Calculated properties

| Formula | Symmetry | Functional | Effective mass of electrons [mₑ] |
|---|---|---|---|
| TlKS | P3m1 | mBJ | 0.39 |